Calculated properties

one adsorbed Mn atom on a (111)-oriented Au substrate compressed by 1.5% along both in-plane directions by transition-state theory on r2SCAN+rVV10 (remark: not checked against measurements; the prefactor is assumed, and may be tenfold off) => rate per path of exchange with a surface atom (25 °C) 37 s⁻¹, rate per path of exchange with a surface atom (100 °C) 5400 s⁻¹, rate per path of exchange with a surface atom (250 °C) 1.6e+06 s⁻¹, rate per path of exchange with a surface atom (400 °C) 3.8e+07 s⁻¹
a single Mn adatom on Al(100) by transition-state theory on RPBE with r2SCAN+rVV10's prefactor (remark: the same calculation in r2SCAN+rVV10 missed its lab check on barriers; the prefactor is assumed, and may be tenfold off; only a scale, as the barrier is under 3 kT) => rate per path of exchange with a surface atom (400 °C) 5e+11 s⁻¹
Ni adatom on Ag(100) by transition-state theory on PBEsol with r2SCAN+rVV10's prefactor (remark: the same calculation in r2SCAN+rVV10 missed its lab check on barriers; the prefactor is assumed, and may be tenfold off) => rate per path of exchange with a surface atom (25 °C) 68000 s⁻¹, rate per path of exchange with a surface atom (100 °C) 2.5e+06 s⁻¹, rate per path of exchange with a surface atom (250 °C) 1.5e+08 s⁻¹, rate per path of exchange with a surface atom (400 °C) 1.5e+09 s⁻¹
Os adatom on Ni(100) by transition-state theory on r2SCAN+rVV10 with RPBE's prefactor (remark: this method missed its lab check on barriers; the prefactor is assumed, and may be tenfold off) => rate per path of exchange with a surface atom (25 °C) 1.1e-05 s⁻¹, rate per path of exchange with a surface atom (100 °C) 0.034 s⁻¹, rate per path of exchange with a surface atom (250 °C) 320 s⁻¹, rate per path of exchange with a surface atom (400 °C) 52000 s⁻¹
Au adatom on Fe(100) by transition-state theory on r2SCAN+rVV10 with RPBE's prefactor (remark: this method missed its lab check on barriers; the prefactor is assumed, and may be tenfold off) => rate per path of exchange with a surface atom (25 °C) 2.6e-05 s⁻¹, rate per path of exchange with a surface atom (100 °C) 0.061 s⁻¹, rate per path of exchange with a surface atom (250 °C) 420 s⁻¹, rate per path of exchange with a surface atom (400 °C) 57000 s⁻¹
single Mn atom adsorbed on the Cu(100) surface at a biaxial tensile strain of 3% by transition-state theory on r2SCAN+rVV10 (remark: not checked against measurements; the prefactor is assumed, and may be tenfold off) => rate per path of exchange with a surface atom (25 °C) 24 s⁻¹, rate per path of exchange with a surface atom (100 °C) 4300 s⁻¹, rate per path of exchange with a surface atom (250 °C) 1.5e+06 s⁻¹, rate per path of exchange with a surface atom (400 °C) 4e+07 s⁻¹
Hf adatom on Ir(100) by transition-state theory on PBEsol with r2SCAN+rVV10's prefactor (remark: the same calculation in r2SCAN+rVV10 missed its lab check on barriers; the prefactor is assumed, and may be tenfold off) => rate per path of exchange with a surface atom (25 °C) 5e-19 s⁻¹, rate per path of exchange with a surface atom (100 °C) 7.1e-13 s⁻¹, rate per path of exchange with a surface atom (250 °C) 7.4e-06 s⁻¹, rate per path of exchange with a surface atom (400 °C) 0.057 s⁻¹
a single Mo adatom on Zr(0001) by transition-state theory on r2SCAN+rVV10 with PBEsol's prefactor (remark: this method missed its lab check on barriers; functionals disagree on its spin; the slab's magnetism may be an artefact; the prefactor is assumed, and may be tenfold off) => rate per path of exchange with a surface atom (25 °C) 16000 s⁻¹, rate per path of exchange with a surface atom (100 °C) 690000 s⁻¹, rate per path of exchange with a surface atom (250 °C) 5.1e+07 s⁻¹, rate per path of exchange with a surface atom (400 °C) 5.4e+08 s⁻¹
Pb adatom on W(100) by transition-state theory on PBEsol with r2SCAN+rVV10's prefactor (remark: the same calculation in r2SCAN+rVV10 missed its lab check on barriers; the prefactor is assumed, and may be tenfold off) => rate per path of exchange with a surface atom (25 °C) 1.7e-15 s⁻¹, rate per path of exchange with a surface atom (100 °C) 5.1e-10 s⁻¹, rate per path of exchange with a surface atom (250 °C) 0.00091 s⁻¹, rate per path of exchange with a surface atom (400 °C) 2.6 s⁻¹
Cu adatom on Zn(0001) by transition-state theory on PBEsol with r2SCAN+rVV10's prefactor (remark: the same calculation in r2SCAN+rVV10 missed its lab check on barriers; the prefactor is assumed, and may be tenfold off) => rate per path of exchange with a surface atom (25 °C) 120000 s⁻¹, rate per path of exchange with a surface atom (100 °C) 3.6e+06 s⁻¹, rate per path of exchange with a surface atom (250 °C) 1.6e+08 s⁻¹, rate per path of exchange with a surface atom (400 °C) 1.4e+09 s⁻¹
single adatom of W on Mo(110) with one quarter of its top-layer sites taken by Pb by transition-state theory on PBEsol with r2SCAN+rVV10's prefactor (remark: not checked against measurements; the adatom is metastable, as it's lower once it enters or rearranges the surface; the added element's arrangement is assumed; the prefactor is assumed, and may be tenfold off) => rate per path of exchange with a surface atom (25 °C) 2.5e-17 s⁻¹, rate per path of exchange with a surface atom (100 °C) 1.8e-11 s⁻¹, rate per path of exchange with a surface atom (250 °C) 8.1e-05 s⁻¹, rate per path of exchange with a surface atom (400 °C) 0.40 s⁻¹
Os adatom on Pd(100) by transition-state theory on PBEsol (remark: the same calculation in r2SCAN+rVV10 missed its lab check on barriers; the adatom is metastable, as it's lower once it enters or rearranges the surface; the prefactor is assumed, and may be tenfold off) => rate per path of exchange with a surface atom (25 °C) 8.6e+09 s⁻¹, rate per path of exchange with a surface atom (100 °C) 2.8e+10 s⁻¹, rate per path of exchange with a surface atom (250 °C) 1e+11 s⁻¹
a single Co adatom on Ta(110) with Si in a quarter of its top layer by transition-state theory on RPBE with r2SCAN+rVV10's prefactor (remark: not checked against measurements; the adatom is metastable, as it's lower once it enters or rearranges the surface; probably depends on the cell's size; the added element's arrangement is assumed; the prefactor is assumed, and may be tenfold off) => rate per path of exchange with a surface atom (25 °C) 25000 s⁻¹, rate per path of exchange with a surface atom (100 °C) 1.3e+06 s⁻¹, rate per path of exchange with a surface atom (250 °C) 1.1e+08 s⁻¹, rate per path of exchange with a surface atom (400 °C) 1.3e+09 s⁻¹
a single Cu adatom on two layers of pseudomorphic Cu on Pt(111) by transition-state theory on PBEsol (remark: not checked against measurements; it's partly embedded in the top layer; the added element's arrangement is assumed; the prefactor is assumed, and may be tenfold off) => rate per path of exchange with a surface atom (25 °C) 5.8e+10 s⁻¹, rate per path of exchange with a surface atom (100 °C) 1.4e+11 s⁻¹